formula & case & theory & remark & result \\
\hline
hydroxylated monoclinic HfO2(001), with 7.6 bridging OH per nm² & reaction O-H* + O-Hf(NEtMe)3* → (O)2Hf(NEtMe)2* + HNEtMe (later ligand exchange; following O-H* + Hf(NEtMe)4 → O-Hf(NEtMe)3* + HNEtMe; the grafted Hf is bonded to two O and one OH of the surface), 1.06 nm² cell & transition-state theory on ωB97M-V//r2SCAN+rVV10 & r2SCAN+rVV10 missed its lab check on barriers & decadic logarithm of the kinetic constant for passing over the barrier, k in s⁻¹, at 100 °C 5.7; decadic logarithm of the kinetic constant for passing over the barrier, k in s⁻¹, at 200 °C 7.2; decadic logarithm of the kinetic constant for passing over the barrier, k in s⁻¹, at 300 °C 8.2; decadic logarithm of the kinetic constant for passing over the barrier, k in s⁻¹, at 400 °C 8.9 \\
H-saturated Si(100)-2×1 (two H per dimer, one on each Si) & reaction Si-H* + TaCl5 → Si-TaCl4* + HCl (ligand exchange on a hydrogen-ended surface), 1.18 nm² supercell & transition-state theory on HSE06-D3(BJ)//r2SCAN+rVV10 with a ωB97M-V cluster correction & not checked against measurements & base-10 log of the elementary-step rate constant, in s⁻¹, from the adsorbed initial state at 300 °C 0.8; base-10 log of the elementary-step rate constant, in s⁻¹, from the adsorbed initial state at 400 °C 2.6 \\
a-SiO$_2$, surface OH number density = 4.1 per nm² & etch step (*O)2Si(OH)2 + HF(g) + H2O(g) → (*O)2SiF(OH) + H2O(g) + H2O(g) (HF replacing OH, with H2O as the proton's relay), initial Si site coordination: 4 O at 1.60/1.63/1.64/1.64 Å, A$_{cell}$ = 1.45 nm² & transition-state theory on RPBE//r2SCAN+rVV10 & r2SCAN+rVV10 missed its lab check on barriers; one patch of a glass that a learned potential made; one site of one small amorphous model; the products lie above the transition state; the surface is metastable, as it has a lower form & log10 of the kinetic constant in s⁻¹ for the adsorbed molecule passing over the barrier at 25 °C -6.4; log10 of the kinetic constant in s⁻¹ for the adsorbed molecule passing over the barrier at 250 °C 1.1; log10 of the kinetic constant in s⁻¹ for the adsorbed molecule passing over the barrier at 600 °C 5.0 \\
clean silicon(001)-2×1 with its top two layers of germanium & reaction AsH3(g) → AsH2* + H* (dissociative adsorption) at the two atoms of one dimer (bare Ge and bare Ge), 2.36 nm² surface cell & transition-state theory on HSE06-D3(BJ)//r2SCAN+rVV10 & r2SCAN+rVV10 missed its lab check on barriers & log10[k(800 °C)/s⁻¹], starting from the adsorbed state 8.5; log10[k(1000 °C)/s⁻¹], starting from the adsorbed state 9.1 \\
pristine Mo(110) surface & reaction Co(C5H5)(CO)* → Co(C5H5)* + CO* (further dissociation; following CoCp(CO)2 → Co(C5H5)(CO)* + CO*; the grafted Co is bonded to three Mo of the surface), 1.12 nm² surface cell & transition-state theory on r2SCAN+rVV10 & not checked against measurements & decadic logarithm of the kinetic constant for passing over the barrier, k in s⁻¹, at 100 °C 9.1; decadic logarithm of the kinetic constant for passing over the barrier, k in s⁻¹, at 200 °C 10.0; decadic logarithm of the kinetic constant for passing over the barrier, k in s⁻¹, at 300 °C 10.6; decadic logarithm of the kinetic constant for passing over the barrier, k in s⁻¹, at 400 °C 11.0 \\
amorphous AlF$_3$ & ligand transfer F* + Al(CH3)3 → CH3* + AlF(CH3)2, which hands CH3 to a top Al atom (originally bonded to 5 F), 1.39 nm² surface cell & transition-state theory on r2SCAN+rVV10 & this method missed its lab check on barriers; a higher saddle may lie on the way; one site of one small amorphous model; the products lie above the transition state & log10 of the kinetic constant in s⁻¹ for the adsorbed molecule passing over the barrier at 150 °C 11.1; log10 of the kinetic constant in s⁻¹ for the adsorbed molecule passing over the barrier at 250 °C 11.5; log10 of the kinetic constant in s⁻¹ for the adsorbed molecule passing over the barrier at 350 °C 11.7 \\
β-phase Si$_3$N$_4$(0001) with surface group densities of 6.0 nm⁻² (NH$_2$) and 6.0 nm⁻² (NH) & reaction Hf-N-H* + Si2Cl6 → Hf-N-Si(SiCl3)Cl2* + HCl (next cycle's ligand exchange; following N-H* + HfCl4 → N-HfCl3* + HCl and then N-HfCl3* + NH3 → N-HfCl2(NH2)* + HCl and then N-HfCl2(NH2)* + NH3 → N-HfCl(NH2)2* + HCl and then N-HfCl(NH2)2* + NH3 → N-Hf(NH2)3* + HCl; the grafted Hf is bonded to one N and two NH2 of the surface; SiCl3 = trichlorosilyl), 1.50 nm² surface cell & transition-state theory on ωB97M-V//r2SCAN+rVV10 & r2SCAN+rVV10 missed its lab check on barriers; a higher saddle may lie on the way; a lower path may exist; the products lie above the transition state & log10[k(100 °C)/s⁻¹], starting from the adsorbed state 5.5; log10[k(200 °C)/s⁻¹], starting from the adsorbed state 7.0; log10[k(300 °C)/s⁻¹], starting from the adsorbed state 7.9; log10[k(400 °C)/s⁻¹], starting from the adsorbed state 8.6 \\
otherwise clean Ge(001)-2×1 & reaction SiH2* → SiH* + H* (decomposition of an adsorbed fragment; the group's H moves to a surface Ge atom that is two bonds from its site) bridging the two atoms of one dimer (Ge and Sn), 2.56 nm² cell & transition-state theory on RPBE//r2SCAN+rVV10 & r2SCAN+rVV10 missed its lab check on barriers; the surface rearranged as it relaxed & lg(k/s⁻¹), path start → TS, at 300 °C 3.5; lg(k/s⁻¹), path start → TS, at 400 °C 4.9; lg(k/s⁻¹), path start → TS, at 500 °C 5.9 \\
hydroxylated α-Al2O3(0001), with 15.3 bridging OH per nm² & reaction O-H* + Hf(NEt2)4 → O-Hf(NEt2)3* + HNEt2 (first ligand exchange), 1.37 nm² cell & transition-state theory on HSE06-D3(BJ)//r2SCAN+rVV10 & r2SCAN+rVV10 missed its lab check on barriers; a higher saddle may lie on the way & log10[k(100 °C)/s⁻¹], starting from the adsorbed state 3.9; log10[k(200 °C)/s⁻¹], starting from the adsorbed state 5.7; log10[k(300 °C)/s⁻¹], starting from the adsorbed state 6.9; log10[k(400 °C)/s⁻¹], starting from the adsorbed state 7.8 \\
clean AlN (10-10) facet & reaction In (adatom) + Al (top layer) → In (top layer) + Al (adatom) (an adatom's exchange into the top layer), 1.23 nm² surface cell & transition-state theory on rev-vdW-DF2//r2SCAN+rVV10 & not checked against measurements & decadic logarithm of the kinetic constant for passing over the barrier, k in s⁻¹, at 1100 °C 2.7; decadic logarithm of the kinetic constant for passing over the barrier, k in s⁻¹, at 1350 °C 4.2; decadic logarithm of the kinetic constant for passing over the barrier, k in s⁻¹, at 1600 °C 5.4 \\
clean Si(001)-2×1, strained by +1.5% in its plane & reaction Al (adatom) + Si (top layer) → Al (top layer) + Si (adatom) (an adatom's exchange into the top layer), 2.44 nm² cell & transition-state theory on r2SCAN+rVV10 & not checked against measurements; a bare dimer is flat rather than buckled in some state; a higher saddle may lie on the way; its electronic state is in doubt; on this stretched face a flat dimer may be lower & decadic logarithm of the kinetic constant for passing over the barrier, k in s⁻¹, at 400 °C 4.3; decadic logarithm of the kinetic constant for passing over the barrier, k in s⁻¹, at 600 °C 6.3; decadic logarithm of the kinetic constant for passing over the barrier, k in s⁻¹, at 800 °C 7.5; decadic logarithm of the kinetic constant for passing over the barrier, k in s⁻¹, at 1000 °C 8.4 \\
Si(001)-(2×1):H at an in-plane strain of −3.0% & reaction Sn (second layer) + Si (top layer) → Sn (top layer) + Si (second layer) (direct exchange between the top two layers; the two bonded atoms swap places directly, with no adatom or vacancy to help), 2.22 nm² surface cell & transition-state theory on rev-vdW-DF2//r2SCAN+rVV10 & not checked against measurements & decadic logarithm of the kinetic constant for passing over the barrier, k in s⁻¹, at 400 °C -1.6; decadic logarithm of the kinetic constant for passing over the barrier, k in s⁻¹, at 600 °C 1.9; decadic logarithm of the kinetic constant for passing over the barrier, k in s⁻¹, at 800 °C 4.2; decadic logarithm of the kinetic constant for passing over the barrier, k in s⁻¹, at 1000 °C 5.7 \\